Q: What does DFT-r2SCAN give for orthorhombic Ca₂Ni₂RhGe₂ (Pmma, orthorhombic)?
A: The E_form is -0.58 eV atom⁻¹.